Computed values

[DFT (r2SCAN)] amorphous InGaZnO4 of low density (5.53 g/cm³), Ga atom (bonded to 4 O; to 5 O without the defect; 2.28 Å from the defect) at an O vacancy (charge +2; the missing O was bonded to 2 Ga and 2 Zn; nearest metals Zn at 2.1 Å, Ga at 2.3 Å, Ga at 2.4 Å, Zn at 2.4 Å and Ga at 2.9 Å) (remark: such values missed their lab check; a learned potential made the glass): C_Q (e²qQ/h) of ⁷¹Ga = 30.9 MHz, η (EFG) = 0.32
[LAK on r2SCAN geometries] non-crystalline Ga₂O₃, Ga atom (bonded to 4 O; 2.70 Å from the defect) at interstitial H (charge -1; as a hydroxyl; nearest metals Ga at 2.4 Å, Ga at 2.7 Å, Ga at 2.8 Å, Ga at 2.9 Å and Ga at 3.1 Å) (remark: such values missed their lab check; a learned potential made the glass; metals trap two of the electrons, and in HSE06 such forms are almost never as stable as charge +1; the sign means little, as η is near 1): C_Q (e²qQ/h) of ⁷¹Ga = -29.0 MHz
[HSE06 on r2SCAN geometries] amorphous indium gallium zinc oxide with an atomic ratio of In:Ga:Zn = 3:1:2, Ga atom (with a share of the trapped electrons; neighbours O at 1.88, 1.89 and 1.94 Å; nearest metal Zn at 2.75 Å; 1.46 Å from the defect) at an O vacancy (charge 0; the missing O was bonded to 2 In, 1 Ga and 1 Zn; nearest metals Ga at 1.5 Å, In at 1.9 Å, Zn at 2.0 Å, In at 2.6 Å and Ga at 3.0 Å) (remark: such values missed their lab check; a learned potential made the glass): C_Q (e²qQ/h) of ⁷¹Ga = 11.6 MHz, η (EFG) = 0.78
[HSE06 on r2SCAN geometries] amorphous In-Ga-Zn oxide (In:Ga:Zn = 2:1:1), Ga atom (bonded to 4 O; 3.20 Å from the defect) at interstitial H (charge -1; as H on metal; nearest metals In at 1.8 Å, Ga at 2.6 Å, Zn at 2.7 Å, Zn at 2.7 Å and In at 2.7 Å) (remark: such values missed their lab check; a learned potential made the glass; usually not the lowest form at this charge; includes a lasting rearrangement of the glass; the sign means little, as η is near 1): C_Q (e²qQ/h) of ⁷¹Ga = 16.4 MHz
[HSE06 on r2SCAN geometries] amorphous indium gallium zinc oxide with an atomic ratio of In:Ga:Zn = 2:2:1, Ga atom (bonded to 4 O; 3.16 Å from the defect) at interstitial H (charge -1; as a hydroxyl; nearest metals Ga at 2.5 Å, In at 2.7 Å, Ga at 3.2 Å, In at 3.2 Å and Ga at 3.5 Å) (remark: such values missed their lab check; a learned potential made the glass; it may ionize in a larger cell; metals trap two of the electrons, and in HSE06 such forms are almost never as stable as charge +1; includes a lasting rearrangement of the glass): C_Q (e²qQ/h) of ⁷¹Ga = 18.0 MHz
[LAK on r2SCAN geometries] amorphous indium gallium zinc oxide with an atomic ratio of In:Ga:Zn = 2:1:2, Ga atom (bonded to 5 O; 3.36 Å from the defect) at an O vacancy (charge 0; the missing O was bonded to 2 In and 2 Zn; nearest metals Zn at 1.6 Å, Zn at 1.7 Å, In at 1.9 Å, In at 2.6 Å and Ga at 3.4 Å) (remark: such values missed their lab check; a learned potential made the glass): C_Q (e²qQ/h) of ⁷¹Ga = -13.2 MHz
[DFT (r2SCAN)] a-Ga-Zn-O (cation ratio Ga:Zn = 1:2), Ga atom (bonded to 4 O at 1.80 to 1.90 Å) (the lower in coupling of 2 such), defect-free, melt-quenched sample 1 (remark: such values missed their lab check; a learned potential made the glass): C_Q (e²qQ/h) of ⁷¹Ga = 15.1 MHz, η (EFG) = 0.50
[LAK on r2SCAN geometries] amorphous indium gallium zinc oxide with an atomic ratio of In:Ga:Zn = 1:4:1, Ga atom (bonded to 4 O; 3.44 Å from the defect) at an O vacancy holding one H (charge -1; as H on metal; the missing O was bonded to 1 In and 2 Ga; nearest metals Ga at 1.5 Å, In at 1.6 Å, Ga at 2.3 Å, Ga at 3.3 Å and Zn at 3.6 Å) (remark: such values missed their lab check; a learned potential made the glass; metals trap two of the electrons, and in HSE06 such forms are almost never as stable as charge +1; the sign means little, as η is near 1): C_Q (e²qQ/h) of ⁷¹Ga = 4.3 MHz
[HSE06 on r2SCAN geometries] a-Ga-Zn-O (cation ratio Ga:Zn = 1:5), Ga atom (bonded to 4 O; 3.55 Å from the defect) at interstitial H (charge -1; as H on metal; nearest metals Zn at 1.6 Å, Zn at 1.8 Å, Zn at 1.9 Å, Zn at 3.3 Å and Zn at 3.4 Å) (remark: such values missed their lab check; a learned potential made the glass; usually not the lowest form at this charge): C_Q (e²qQ/h) of ⁷¹Ga = -23.5 MHz
[LAK on r2SCAN geometries] amorphous indium gallium zinc oxide with an atomic ratio of In:Ga:Zn = 4:1:1, Ga atom (bonded to 4 O; 3.74 Å from the defect) at interstitial H (charge +1; as a hydroxyl; nearest metals Zn at 2.3 Å, In at 2.6 Å, Ga at 2.7 Å, In at 2.7 Å and In at 2.9 Å) (remark: such values missed their lab check; a learned potential made the glass; includes a lasting rearrangement of the glass): C_Q (e²qQ/h) of ⁷¹Ga = -12.7 MHz
[HSE06 on r2SCAN geometries] amorphous In-Ga-Zn oxide (In:Ga:Zn = 1:2:1), Ga atom (with a share of the trapped electrons; neighbours O at 1.84, 1.90 and 1.92 Å; nearest metal In at 2.67 Å; 1.55 Å from the defect) at an O vacancy holding one H (charge -1; as H on metal; the missing O was bonded to 2 In and 1 Ga; nearest metals Ga at 1.6 Å, In at 1.9 Å, In at 2.3 Å, In at 3.2 Å and Zn at 3.3 Å) (remark: such values missed their lab check; a learned potential made the glass; metals trap two of the electrons, and in HSE06 such forms are almost never as stable as charge +1): C_Q (e²qQ/h) of ⁷¹Ga = 18.9 MHz, η (EFG) = 0.23
[LAK on r2SCAN geometries] amorphous Ga-Zn oxide (Ga:Zn = 5:1), Ga atom (with a share of the trapped electrons; neighbours O at 1.97, 1.98, 1.99 and 2.05 Å; nearest metal Ga at 2.64 Å; 1.64 Å from the defect) at an O vacancy (charge 0; the missing O was bonded to 3 Ga; nearest metals Ga at 1.6 Å, Ga at 1.6 Å, Ga at 2.3 Å, Ga at 3.3 Å and Ga at 3.7 Å) (remark: such values missed their lab check; a learned potential made the glass): C_Q (e²qQ/h) of ⁷¹Ga = 19.5 MHz, η (EFG) = 0.67
[LAK on r2SCAN geometries] amorphous indium gallium zinc oxide with an atomic ratio of In:Ga:Zn = 1:3:2, Ga atom (bonded to 5 O; to 4 O without the defect; 2.24 Å from the defect) at an O vacancy holding one H (charge +1; as H on metal; the missing O was bonded to 3 Ga; nearest metals Ga at 1.7 Å, Ga at 2.0 Å, Ga at 2.2 Å, Ga at 3.5 Å and Ga at 3.5 Å) (remark: such values missed their lab check; a learned potential made the glass): C_Q (e²qQ/h) of ⁷¹Ga = -23.0 MHz
[LAK on r2SCAN geometries] a-Ga-Zn-O (cation ratio Ga:Zn = 1:1), Ga atom (bonded to 4 O; 3.79 Å from the defect) at an O vacancy holding one H (charge +1; as H on metal; the missing O was bonded to 2 Ga and 2 Zn; nearest metals Ga at 1.8 Å, Zn at 2.0 Å, Ga at 2.5 Å, Zn at 2.7 Å and Zn at 2.9 Å) (remark: such values missed their lab check; a learned potential made the glass; the sign means little, as η is near 1): C_Q (e²qQ/h) of ⁷¹Ga = 11.2 MHz
[DFT (r2SCAN)] amorphous indium gallium zinc oxide with an atomic ratio of In:Ga:Zn = 5:1:6, Ga atom (bonded to 5 O; 3.97 Å from the defect) at an O vacancy holding one H (charge +1; as H on metal; the missing O was bonded to 1 In and 3 Zn; nearest metals Zn at 1.8 Å, In at 2.1 Å, Zn at 2.4 Å, Zn at 2.4 Å and In at 3.6 Å) (remark: such values missed their lab check; a learned potential made the glass): C_Q (e²qQ/h) of ⁷¹Ga = -23.2 MHz, η (EFG) = 0.47
[LAK on r2SCAN geometries] amorphous indium gallium zinc oxide with an atomic ratio of In:Ga:Zn = 2:1:3, Ga atom (bonded to 4 O; 2.38 Å from the defect) at interstitial H (charge +1; as a hydroxyl; nearest metals Ga at 2.4 Å, In at 2.6 Å, In at 2.7 Å, In at 2.8 Å and In at 3.1 Å) (remark: such values missed their lab check; a learned potential made the glass): C_Q (e²qQ/h) of ⁷¹Ga = 12.3 MHz
[DFT (r2SCAN)] amorphous indium gallium zinc oxide with an atomic ratio of In:Ga:Zn = 3:2:1, Ga atom (bonded to 4 O at 1.82 to 1.90 Å), defect-free, melt-quenched sample 1 (remark: such values missed their lab check; a learned potential made the glass): C_Q (e²qQ/h) of ⁷¹Ga = -15.9 MHz, η (EFG) = 0.61
[HSE06 on r2SCAN geometries] amorphous indium gallium zinc oxide with an atomic ratio of In:Ga:Zn = 1:3:6, Ga atom (with a share of the trapped electrons; neighbours O at 1.82, 1.85 and 2.00 Å; nearest metal Ga at 2.53 Å; 1.67 Å from the defect) at an O vacancy (charge 0; the missing O was bonded to 1 In, 2 Ga and 1 Zn; nearest metals Ga at 1.6 Å, Ga at 1.7 Å, Zn at 1.8 Å, In at 2.8 Å and Ga at 3.2 Å) (remark: such values missed their lab check; a learned potential made the glass): C_Q (e²qQ/h) of ⁷¹Ga = 25.1 MHz, η (EFG) = 0.81
[HSE06 on r2SCAN geometries] amorphous indium gallium zinc oxide with an atomic ratio of In:Ga:Zn = 1:1:2, Ga atom (neighbours O at 1.77, 1.78 and 1.83 Å; nearest metal Ga at 2.90 Å; 2.96 Å from the defect) at an O vacancy (charge +2; the missing O was bonded to 1 In, 1 Ga and 2 Zn; nearest metals Zn at 2.4 Å, In at 2.5 Å, Zn at 2.7 Å, Zn at 2.9 Å and Ga at 3.0 Å) (remark: such values missed their lab check; a learned potential made the glass; includes a lasting rearrangement of the glass): C_Q (e²qQ/h) of ⁷¹Ga = 64.2 MHz, η (EFG) = 0.29
[DFT (r2SCAN)] amorphous indium gallium zinc oxide with an atomic ratio of In:Ga:Zn = 1:1:4, Ga atom (bonded to 4 O at 1.81 to 1.91 Å), defect-free, melt-quenched sample 2 (remark: such values missed their lab check; a learned potential made the glass): C_Q (e²qQ/h) of ⁷¹Ga = 12.1 MHz, η (EFG) = 0.36
[LAK on r2SCAN geometries] amorphous In-Ga oxide (In:Ga = 1:1), Ga atom (bonded to 5 O at 1.86 to 2.01 Å), defect-free, quenched sample 2 (remark: such values missed their lab check; a learned potential made the glass): C_Q (e²qQ/h) of ⁷¹Ga = 9.2 MHz
[DFT (r2SCAN)] amorphous In-Ga-Zn oxide (In:Ga:Zn = 4:2:3), Ga atom (with a share of the trapped electrons; neighbours O at 1.85, 1.85 and 1.87 Å; nearest metal In at 2.57 Å; 2.69 Å from the defect) at interstitial H (charge -1; as a hydroxyl; nearest metals Zn at 2.4 Å, Zn at 2.6 Å, Ga at 2.7 Å, In at 2.8 Å and In at 2.8 Å) (remark: such values missed their lab check; a learned potential made the glass; metals trap two of the electrons, and in HSE06 such forms are almost never as stable as charge +1; the sign means little, as η is near 1): C_Q (e²qQ/h) of ⁷¹Ga = 7.2 MHz, η (EFG) = 0.69